Compound, Space group, System, Theory, Remark, Result
"In2O3(111) (bixbyite, clean surface)", -, "surface In atom (bonded to 5 O, and to O of the adsorbate; 0.9 Å below the adsorbate-free surface's top heavy atom) beside intact adsorbed iPrOH, adsorbed at an areal density of 0.56/nm²", r2SCAN on r2SCAN+rVV10 geometries, -, ground-state partial charge on In from Bader analysis 1.92 e; q_Bader(In) with the core hole (hole charge included) 2.35 e
ruthenium aluminide (RuAl), "Pm-3m, cubic", In substitutional on Al (InAl), r²SCAN, -, "net Bader charge of indium 0.53 e; In site moment, m(In) 0 μ_B; shortest In-Ru interatomic distance 2.65 Å; shortest In-Al interatomic distance 3.00 Å"
zinc blende indium phosphide, -, "Nb substitutional on In (NbIn), charge +2, atom: In with 4 P at 2.54 to 2.66 Å, 4.2 Å from the defect", r²SCAN, -, ground-state q_Bader(In) 0.83 e; Bader charge difference Δq of In (defective minus pristine crystal) 0.01 e
an extra In atom in amorphous Ru50Ti50, -, "relaxed from the largest voids, mean over sites", r²SCAN, a learned potential made the glass, "net Bader charge on In at the saddle point of the lowest-barrier jump -0.20 e; V_Bader(In) at the lowest-barrier saddle point 19.2 Å³; magnetic moment of In at the easiest hop's saddle 0 μ_B; NN distance of In (saddle point, lowest-barrier hop) 2.60 Å"